Simulation summary

Cs₂HgSn₃S₈ (space group P2₁2₁2₁, No. 19) was studied in r2SCAN+rVV10 shifted to the HSE06 gap, where its zero-frequency electronic refractive index equals 2.24, its optical permittivity ε_opt equals 5.01, its refractive index n (λ = 589 nm) equals 2.38, its zero-frequency electronic birefringence Δn(0) equals 0.037, its Δn at 589 nm equals 0.043 and its optical absorption edge at 1 μm⁻¹ (direct transitions only) equals 2.65 eV.

KBCl4 (space group P21/m) was studied in r2SCAN+rVV10 shifted to the HSE06 gap, where its zero-frequency electronic refractive index equals 1.61, its optical permittivity ε_opt equals 2.60, its refractive index n (λ = 589 nm) equals 1.63, its zero-frequency electronic birefringence Δn(0) equals 0.015, its Δn at 589 nm equals 0.016 and its Abbe's number equals 56.